Simulation summary

ordered GaTe<sub>0.5</sub>Se<sub>0.5</sub>, 2D sheet by PBE → a-axis lattice constant 3.981 angstrom, average nearest-neighbor distance 2.540 angstrom, thickness t measured between outermost atomic centres 4.922 angstrom, minimum distance from Ga to its nearest neighbors 2.475 angstrom, maximum first-shell Ga–neighbour separation r<sub>max</sub> 2.660 angstrom